Calculated properties

crystal; theory; remark; density of the insulating layer [g cm⁻³]; electronic dielectric constant of the gate insulator
GaN covered by Ti0.6Zr0.4O2; DFT (r2SCAN); a learned potential made the glass; 4.085; 4.584
amorphous GeO2 on Si; DFT (r2SCAN); "a learned potential made the glass; this method failed its lab check"; 3.559; 2.553
amorphous Si0.7Al0.3O1.85 on 4H-SiC; DFT (r2SCAN); a learned potential made the glass; 2.286; 2.199
amorphous Sc2Ti2O7 on 4H-SiC; DFT (r2SCAN); a learned potential made the glass; 3.441; 4.305
4H-SiC covered by AlTaO4; DFT (r2SCAN); a learned potential made the glass; 5.260; 3.216
InGaAs2 covered by SiZnO3; DFT (r2SCAN); "a learned potential made the glass; this method failed its lab check"; 3.373; 2.612
Si covered by La0.9Sr0.1O1.45; DFT (r2SCAN); "a learned potential made the glass; this method failed its lab check"; 5.622; 3.920
amorphous Tm0.7Sr0.3O1.35 on GaN; DFT (r2SCAN); a learned potential made the glass; 7.298; 3.505
1L MoS2 covered by SiO1.22N0.52; DFT (r2SCAN); "a learned potential made the glass; this method failed its lab check"; 2.412; 2.592
amorphous P2O5 on GaAs; DFT (r2SCAN); "a learned potential made the glass; this method failed its lab check"; 1.923; 1.993
InGaAs2 covered by Hf0.6Zr0.4O2; DFT (r2SCAN); "a learned potential made the glass; this method failed its lab check"; 7.466; 4.256
amorphous ZrO2 on monolayer MoTe2; DFT (r2SCAN); "a learned potential made the glass; this method failed its lab check"; 5.262; 4.525
amorphous Ga0.7Al0.3O1.5 on Si; DFT (r2SCAN); "a learned potential made the glass; this method failed its lab check"; 4.323; 3.113
amorphous Al0.5Ta0.5O1.45N0.36 on InP; DFT (r2SCAN); "a learned potential made the glass; this method failed its lab check"; 5.864; 3.934
amorphous Zr0.7Sc0.3O1.13N0.48 on GaN; DFT (r2SCAN); a learned potential made the glass; 4.963; 5.493
GaN covered by Si0.5Y0.5O1.07N0.46; DFT (r2SCAN); a learned potential made the glass; 3.996; 3.573
Ge covered by Ta0.7Ho0.3O2.2; DFT (r2SCAN); "a learned potential made the glass; this method failed its lab check"; 7.581; 3.875
InAlAs2 covered by Mg0.7Si0.3O0.95N0.24; DFT (r2SCAN); "a learned potential made the glass; this method failed its lab check"; 2.810; 2.908
amorphous Al0.6B0.4O0.33N0.78 on Si; DFT (r2SCAN); "a learned potential made the glass; this method failed its lab check"; 2.489; 3.392
amorphous Ga0.8Hf0.2O1.6 on monolayer WSe2; DFT (r2SCAN); "a learned potential made the glass; this method failed its lab check"; 5.862; 3.481
AlGaAs2 covered by Ti0.6Si0.4O2; DFT (r2SCAN); "a learned potential made the glass; this method failed its lab check"; 2.701; 3.243
InAlAs2 covered by Al0.6Zr0.4O1.7; DFT (r2SCAN); "a learned potential made the glass; this method failed its lab check"; 4.009; 3.429
GaN covered by Y0.8Ti0.2O1.6; DFT (r2SCAN); a learned potential made the glass; 4.732; 3.959
3C-SiC covered by Si0.8Hf0.2O1.71N0.19; DFT (r2SCAN); "a learned potential made the glass; this method failed its lab check"; 3.435; 2.557
InP covered by Ti0.6Si0.4O1.45N0.36; DFT (r2SCAN); "a learned potential made the glass; this method failed its lab check"; 2.805; 3.745
InP covered by Al2Si2O7; DFT (r2SCAN); "a learned potential made the glass; this method failed its lab check"; 2.375; 2.264
4H-SiC covered by Al0.6Zr0.4O1.7; DFT (r2SCAN); a learned potential made the glass; 4.009; 3.429
GaN covered by Hf0.7Ga0.3O1.59N0.18; DFT (r2SCAN); a learned potential made the glass; 8.145; 4.224
GaN covered by CaTiO3; DFT (r2SCAN); a learned potential made the glass; 3.185; 3.722
GaN covered by Ti0.6La0.4O1.1N0.47; DFT (r2SCAN); a learned potential made the glass; 4.858; 5.337
GaN covered by La0.9Nb0.1O1.6; DFT (r2SCAN); a learned potential made the glass; 5.877; 4.121
1L MoS2 covered by Mg0.6Al0.4O1.2; DFT (r2SCAN); "a learned potential made the glass; this method failed its lab check"; 2.823; 2.707